Within r2SCAN, LiTi$_{18}$Ga$_{6}$C$_{6}$ in Cm (nonmagnetic calculation) is found to have a formation energy of -0.64 eV per atom.
Within r2SCAN, LaAsO3 in P21/m is found to have a formation energy of -2.66 eV per atom.
Within PBE0, Ca$_{2}$AlO$_{3}$Cl in P4/nmm is found to have a formation energy of -3.02 eV per atom.
Within r2SCAN, BaB$_{2}$Se$_{6}$ in C2/m is found to have a formation energy of -0.59 eV per atom.
Within r2SCAN, Ba$_{4}$Nb$_{14}$O$_{23}$ in Cmmm is found to have a formation energy of -2.75 eV per atom.
Within r2SCAN, Au$_{6}$CdIn in Amm2 is found to have a formation energy of -0.15 eV per atom.
double perovskite Ba$_{2}$HoSbO$_{6}$ was studied in r2SCAN+rVV10, where its formation energy equals -3.06 eV per atom.
NaLi$_{3}$GeO$_{4}$ in I4/m was studied in r2SCAN, where its formation energy equals -2.08 eV per atom.
Si$_{28}$C$_{3}$P in I$\bar{4}$3m was studied in B3LYP, where its formation energy equals 0.17 eV per atom.
Ba7Sr8Ge(O2)16 in P1 was studied in r2SCAN, where its formation energy equals -1.96 eV per atom.
LaNiSn$_{2}$ in Cmcm was studied in r2SCAN+rVV10, where its formation energy equals -0.73 eV per atom.
Within r2SCAN, cubic AuNTi3 in Pm-3m is found to have a formation energy of -1.14 eV per atom.